Relaxed structures from a DFT study of the reaction SiH4* + Cl* → SiH3* + HCl* on Rh(211) precovered with 5.6 Cl per nm²

They can include metastable forms and reference structures, such as a clean host or a free molecule. Learned potentials proposed many of the starting structures, and made any amorphous part.

A slab (Cl6Rh72), relaxed in rev-vdW-DF2 with the first 36 atoms held:
78
Lattice="10.4379 0 0 -2.0876 10.227 0 0 0 25" pbc="T T F"
Rh 9.394 0.852 6
Rh 7.307 2.557 6
Rh 5.219 4.261 6
Rh 3.131 5.966 6
Rh 1.044 7.67 6
Rh -1.044 9.375 6
Rh 3.479 0 6.778
Rh 1.392 1.704 6.778
Rh -0.696 3.409 6.778
Rh 7.654 5.114 6.778
Rh 5.567 6.818 6.778
Rh 3.479 8.523 6.778
Rh 5.915 0.852 7.556
Rh 3.827 2.557 7.556
Rh 1.74 4.261 7.556
Rh -0.348 5.966 7.556
Rh 8.002 7.67 7.556
Rh 5.915 9.375 7.556
Rh 0 0 8.334
Rh 8.35 1.704 8.334
Rh 6.263 3.409 8.334
Rh 4.175 5.114 8.334
Rh 2.088 6.818 8.334
Rh 0 8.523 8.334
Rh 2.436 0.852 9.112
Rh 0.348 2.557 9.112
Rh 8.698 4.261 9.112
Rh 6.611 5.966 9.112
Rh 4.523 7.67 9.112
Rh 2.436 9.375 9.112
Rh 6.959 0 9.89
Rh 4.871 1.704 9.89
Rh 2.783 3.409 9.89
Rh 0.696 5.114 9.89
Rh -1.392 6.818 9.89
Rh 6.959 8.523 9.89
Rh 9.384 0.838 10.647
Rh 7.298 2.543 10.642
Rh 5.214 4.255 10.645
Rh 3.12 5.954 10.642
Rh 1.032 7.658 10.647
Rh -1.049 9.368 10.644
Rh 9.736 3.393 11.4
Rh 7.654 5.085 11.428
Rh 5.539 6.812 11.428
Rh 3.465 8.513 11.4
Rh 1.373 1.686 11.452
Rh 1.378 10.205 11.452
Rh 5.914 0.862 12.197
Rh 3.836 2.567 12.205
Rh 1.749 4.262 12.197
Rh -0.348 5.966 12.212
Rh 8.007 7.676 12.187
Rh 5.916 9.374 12.212
Rh 8.337 1.683 12.991
Rh 6.258 3.408 13.004
Rh 4.175 5.109 13.004
Rh 2.069 6.8 12.99
Rh -0.001 8.52 13.013
Rh 8.348 10.225 13.013
Rh 2.431 0.847 13.725
Rh 0.311 2.515 13.71
Rh 8.657 4.263 13.707
Rh 6.59 5.94 13.685
Rh 4.533 7.63 13.707
Rh 2.402 9.331 13.71
Rh 7.048 0.019 14.489
Rh 4.877 1.746 14.495
Rh 2.823 3.423 14.495
Rh 0.697 5.205 14.489
Rh -1.392 6.825 14.453
Rh 6.965 8.524 14.453
Cl 9.701 3.437 15.707
Cl 3.515 8.488 15.707
Cl 2.88 1.396 16.017
Cl 6.6 1.658 16.122
Cl 2.392 5.094 16.122
Cl 8.174 7.881 16.355
